- (100) AlZn2CaSi surface [Imm2, No. 44], d_slab = 12.0 Å: optPBE-vdW calculated band gap E_g 0.00 eV
- ordered Mg0.25Zn0.625Cd0.125Se [P1, No. 1], short dopant–dopant distance: LDA calculated max. energy gap near E_F 1.120 eV, calculated highest occupied to lowest unoccupied eigenvalue gap 1.120 eV
- TiPtAu [I4mm], (110) surface, 9.4 Å film: HISS+SOC DOS within ~0.2 eV of E_F 0.358 states/eV per atom
- Rb2TcBr2I4 [C2/m], (110) surface, 12.3 Å film: r2SCAN+D3(BJ) specific surface energy 0.16 J m⁻²